Crystal & Theory & Result \\
\hline
Si in Ge(001) at −3% strain under Sb at Δμ = −0.12 eV & LDA & γ 0.513 J m⁻²; distance in Δμ to the closest phase boundary 0.52 eV; ΔE$_{seg}$ 0.0532 eV \\
phosphorus in silicon (001) under bromine at Δμ = −0.43 eV & r2SCAN & γ 0.760 J m⁻²; potential for clearing -1.07 eV; distance in Δμ to the closest phase boundary 0.63 eV; ΔE$_{seg}$ -0.992 eV \\
boron in germanium (001) under bromine at Δμ = −0.05 eV & r2SCAN & γ 0.273 J m⁻²; potential for clearing -0.854 eV; distance in Δμ to the closest phase boundary 0.76 eV; ΔE$_{seg}$ 0.314 eV \\